Computed values

Q: What does rSCAN give for Al6PAs5 [Pm] ((001) plane strained biaxially by -3%)?
A: The hole mass (harmonic mean over directions) is 0.291 m_e.

Q: What does PBE give for lanthanum dititanate (La2Ti2O7) [Fd-3m] (keeping the La2Zr2O7 lattice) (remark: doubtful)?
A: The hole mass (harmonic mean over directions) is 1.448 m_e.

Task: estimate the GLLB-SC result for rock-salt lithium chloride [Fm-3m] (remark: doubtful).
Answer: hole mass (harmonic mean over directions) 1.255 m_e

Q: What does SCAN give for Cd7SeSTe5 [Cm] (keeping the Hg7SeSTe5 lattice)?
A: The hole mass (harmonic mean over directions) is 0.184 m_e.

Task: estimate the RPBE result for TiHfSr2O6 [P4/mmm] (remark: doubtful).
Answer: hole mass (harmonic mean over directions) 1.361 m_e

Q: What does LDA give for Ga6P5As [C222]?
A: The hole mass (harmonic mean over directions) is 0.179 m_e.

Q: What does PBEsol give for Zn2SSe [P-4m2]?
A: The hole mass (harmonic mean over directions) is 0.293 m_e, the shear modulus (Hill average) is 31.04 GPa, the Young's modulus (Hill average) is 81.31 GPa, the elastic constant C11 is 120.5 GPa and the elastic constant C12 is 33.74 GPa.

Q: What does r2SCAN give for NaKH4N2 [Pm] (at a pressure of 1.5 GPa) (remark: doubtful)?
A: The hole mass (harmonic mean over directions) is 1.292 m_e.

Task: estimate the PBE result for AlYLa2O6 [P-6m2] (keeping the La2ScAlO6 lattice) (remark: doubtful).
Answer: hole mass (harmonic mean over directions) 2.259 m_e

Task: estimate the r2SCAN+rVV10 result for MnCa3O4 [P4/mmm] (remark: not the ground state).
Answer: hole mass (harmonic mean over directions) 0.877 m_e and largest spin moment on one atom 4.244 μB

Task: estimate the MS2 result for β-quartz silicon dioxide ((0001) plane strained biaxially by +3%) (remark: doubtful).
Answer: hole mass (harmonic mean over directions) 2.581 m_e

Task: estimate the PBE+D3(BJ) result for ZnMgBa4As4 [I222] (remark: doubtful).
Answer: hole mass (harmonic mean over directions) 0.372 m_e

Q: What does LDA give for VCaAsO6 [Cm] ((001) plane strained biaxially by +1%) (remark: doubtful)?
A: The hole mass (harmonic mean over directions) is 7.008 m_e.

Q: What does PBEsol give for GaAl5N6 [P4/mmm] (remark: doubtful)?
A: The hole mass (harmonic mean over directions) is 0.593 m_e.

Q: What does revTPSS give for In2GaAlP4 [I-4]?
A: The hole mass (harmonic mean over directions) is 0.231 m_e.

Task: estimate the r2SCAN+D3(BJ) result for Ga4SeS3 [P3m1].
Answer: hole mass (harmonic mean over directions) 0.433 m_e

Q: What does PBE+D3(BJ) give for ZrHfS3Se [P3m1]?
A: The hole mass (harmonic mean over directions) is 0.298 m_e.

Task: estimate the AM05 result for BaSrZr2O6 [Pmm2] (remark: doubtful).
Answer: hole mass (harmonic mean over directions) 1.421 m_e

Q: What does PBE give for Pt3AlAgO8 [R3m] ((0001) plane strained biaxially by +1%) (remark: doubtful)?
A: The hole mass (harmonic mean over directions) is 5.162 m_e.

Task: estimate the LAK result for InAl7N8 [P3m1].
Answer: hole mass (harmonic mean over directions) 0.878 m_e

Task: estimate the r2SCAN+rVV10 result for Sc5AlN6 [P-6m2].
Answer: hole mass (harmonic mean over directions) 0.378 m_e, shear modulus (Hill average) 76.90 GPa, Young's modulus (Hill average) 201.6 GPa and Poisson's ratio (Hill average) 0.311

Task: estimate the PBE+D3(BJ) result for GaAlB2N4 [P-6m2] (at 4 GPa).
Answer: hole mass (harmonic mean over directions) 0.561 m_e

Q: What does PBE give for Hf3ZrO8 [Cmmm] (shear strain of +1.8% between the [001] and [100] directions)?
A: The hole mass (harmonic mean over directions) is 2.099 m_e, the energy relative to the unstrained cell is 1.320 meV/atom and the shear stress is 1.829 GPa.

Q: What does r2SCAN+SOC give for InYF6 [P4/mmm] (remark: doubtful)?
A: The hole mass (harmonic mean over directions) is 3.596 m_e.